Calculated properties

DFT (r2SCAN) gives orthorhombic Y₃Ni (Pnma) a formation energy of -0.21 eV per atom.
r2SCAN+U predicts that NaUI6 (C2) has a formation energy of -1.02 eV per atom.
DFT (r2SCAN) gives monoclinic RbOsV₂O₈ (C2/m) a formation energy of -2.12 eV per atom.
DFT (r2SCAN) predicts that WFePt6 (C2/m) has a formation energy of -0.28 eV per atom.
r2SCAN+rVV10 gives orthorhombic Sn₃SeS₂ (Immm) a formation energy of -0.43 eV per atom.
r2SCAN+rVV10 gives TlBSe2S (Cc) a formation energy of -0.38 eV per atom.
DFT (r2SCAN) predicts that monoclinic LaTa(PO₄)₂(SO₄) (Cc) has a formation energy of -2.57 eV per atom.
r2SCAN+rVV10 predicts that GaSbO3 (R-3) has a formation energy of -1.77 eV per atom.
DFT (r2SCAN) predicts that hexagonal RbLiBeF₄ (P6₃) has a formation energy of -3.33 eV per atom.
DFT (r2SCAN) predicts that rhombohedral Rh₂AgSn₄ (R3̄m) has a formation energy of -0.29 eV per atom.
DFT (r2SCAN) predicts that monoclinic LaMg₃Pd (P2₁/m) has a formation energy of -0.39 eV per atom.
DFT (r2SCAN) gives monoclinic MnZn₄ (C2/m) a formation energy of -0.04 eV per atom.
DFT (r2SCAN) gives trigonal Rb₃SrPb₂F₉ (P3̄m1) a formation energy of -2.96 eV per atom.
DFT (r2SCAN) predicts that orthorhombic Ho₃ReO₇ (C222₁) has a formation energy of -3.26 eV per atom.
r2SCAN+rVV10 predicts that cubic RhZr₆Br₁₅ (Im3̄m) has a formation energy of -1.55 eV per atom.
DFT (r2SCAN) predicts that Sr3Ni4In4 (I-43m) has a formation energy of -0.33 eV per atom.
DFT (r2SCAN) gives Sc2PdCu (P4/mmm) a formation energy of -0.59 eV per atom.
DFT (r2SCAN) gives cubic double perovskite Sr₂InSbO₆ a formation energy of -2.38 eV per atom.
DFT (r2SCAN) predicts that orthorhombic Sc₇Ni₂Te₂ (Imm2) has a formation energy of -0.69 eV per atom.
DFT (r2SCAN) gives monoclinic V₂Se (C2/m) a formation energy of -0.59 eV per atom.
Experimentally, Mg17Al12 (I-43m) has a formation enthalpy of -110 kJ/mol (α-Mn type). DFT (r2SCAN) gives beta-Mg₁₇Al₁₂ a formation energy of -0.02 eV per atom.
DFT (r2SCAN) predicts that La6Sn2Ge (Amm2) has a formation energy of -0.73 eV per atom.
DFT (r2SCAN) gives monoclinic Y₃Zn₂Ge₄ (C2/m) a formation energy of -0.68 eV per atom.
DFT (r2SCAN) gives orthorhombic Ti₃CuC (Cmcm) a formation energy of -0.50 eV per atom.